First-principles data

monoclinic ZrO2 in P2_1/c, monoclinic, Hf_{Zr}–O_{i} center, charge -1, spin 1/2, about C1 symmetry, nucleus: Zr with 8 O at 2.07 to 2.36 Å, 2.21 Å from the atom with the most spin
functional: HSE06
remark: this charge is never the stable one
⁹¹Zr quadrupole coupling constant C_Q: 16.2 MHz
quadrupole asymmetry parameter: 0.33
net spin within the atom's Voronoi cell: -0.015 electrons
atomic s spin population ρ_s (PAW sphere): -0.003 electrons
PAW-sphere p spin population of the atom: -0.001 electrons
d-projected spin magnetization within the atom's PAW sphere: -0.010 electrons